PBEsol+DMFT predicts that RhTi7 (space group Immm) has a largest long-lived d-shell local moment in the paramagnetic state of 0.226 μ_B, a largest equal-time local magnetic moment of any d shell of 1.685 μ_B and an effective mass enhancement of 1.232. GGA-PBEsol gives AlCu2GaS4 (space group C2) (remark: doubtful: it relaxed to a cell whose proportions differ from the given one's by over 8%) a theoretical energy band gap of 1.16 eV. r²SCAN+SOC gives a (110)-oriented surface of CuGa2Pd3 (space group P4/mmm) (6.6 Å thick film) (remark: doubtful: it includes the strain energy of another functional's geometry) a surface energy γ of 1.01 J/m². r²SCAN gives a (100)-oriented surface of As2CaCo2 (space group P4/nmm) (6.1 Å thick film) (remark: doubtful: it includes the strain energy of another functional's geometry) a surface energy γ of 1.00 J/m². SCAN gives a (100)-oriented surface of Br2HK (space group I4/mcm) (7.3 Å thick film) an electron affinity of 1.80 eV. MACE-MPA-0 (machine-learned potential) gives a neutral missing nickel atom (v_Ni) in Al8CaNi4 (space group C2/m) (26-atom host supercell, chemical potentials taken from the elemental phases) a defect formation energy of 2.04 eV. GGA-PBEsol gives CaBiSbO6 (space group P312) a me* of 0.40 m_0. HSE predicts that a (10-10) film of Fe2Ge (about 11 Å thick, with Ni for the outermost Fe) has a theoretical energy band gap of 0.00 eV. HSE predicts that Al4AsPSb2 (space group Cm) has a theoretical Eg^dir of 1.682 eV. r²SCAN gives Y2VAsO8 (space group I-4) a formation energy per atom of -2.99 eV per atom. HSE predicts that a (001)-oriented surface of NaO4S (space group P-1) (17.3 Å thick film) has a surface energy γ of 0.21 J/m². PET-OMat-S (machine-learned potential) gives Sb2AsTeS (space group C2/m) (remark: doubtful: it includes the strain energy of another functional's geometry) a formation energy per atom of -0.09 eV per atom. r²SCAN+SOC predicts that BCa3Ir2 (space group C2/c) (remark: doubtful: it includes the strain energy of another functional's geometry) has a formation energy per atom of -0.49 eV per atom. SOGGA gives a (110)-oriented surface of Ag2LaY (space group Fm-3m) (10.4 Å thick film) a density of states N(E) averaged over approximately EF ± 0.2 eV of 1.081 states/eV per atom. DFT-LDA gives a (110)-oriented surface of F4K2Pd (space group C2/m) (15.0 Å thick film) an electron affinity of 2.90 eV. r²SCAN+D3(BJ) gives a neutral missing tin atom (Va_Sn) in S3SnTeV (space group P3m1) (24-atom host supercell, chemical potentials taken from the elemental phases) (remark: doubtful) a defect formation energy of 5.68 eV. PET-OMAD-S (machine-learned potential) gives AlO4V (space group Fd-3m) a VRH shear modulus G of 35.38 GPa, a Young's modulus (Voigt–Reuss–Hill average) of 100.4 GPa, a highest Gamma-point phonon wavenumber of the calculated cell of 966.8 1/cm and a polycrystalline Poisson's ratio ν (Hill average) of 0.419. GGA-PBEsol predicts that CoIr2Zn (space group I-4m2) has an elastic tensor component C13 of 226.3 GPa, an elastic tensor component C33 of 420.0 GPa, an elastic tensor component C44 of 158.6 GPa, a polycrystalline Poisson's ratio ν (Hill average) of 0.316, a speed of sound (longitudinal, polycrystalline) of 5.166 km s⁻¹ and a polycrystalline shear wave velocity of 2.681 km s⁻¹. LDA+U predicts that fluorine on the oxygen site (F_O) (next to 2 U) in BaK4O12U3 (space group Im-3m) (1/24 substitution) has a total spin moment ms of the cell of 1 μ_B and a largest local spin magnetic moment μ_spin of 0.395 μ_B. HSE gives N substituting for O (site 1 of 4) in TiI2O7 (space group Cmc21) (1 in 28) a theoretical HOMO-LUMO energy gap ΔEHL of 1.439 eV, a total spin moment ms of the cell of 1 μ_B and a largest local spin magnetic moment μ_spin of 0.553 μ_B. GAM gives NaZr3O6 (space group Cm) a density of states N(E) averaged over approximately EF ± 0.4 eV of 0.366 states/eV per atom. PET-OMat-S+D3(BJ) (machine-learned potential) predicts that a neutral native arsenic interstitial (As_i) in Al3As6Ga2In (space group Pmm2) (24-atom host supercell, chemical potentials taken from the elemental phases) has a defect formation energy of 2.89 eV. DD-r²SCANH gives Sc3In3Ga2N8 (space group C2/m) a theoretical largest Eg near the Fermi energy of 2.587 eV and a theoretical HOMO-LUMO energy gap ΔEHL of 2.587 eV. HSE03 predicts that a (100)-oriented surface of Ge2IrTi2 (space group P4/mnc) (6.4 Å thick film) has a workfunction of 3.95 eV.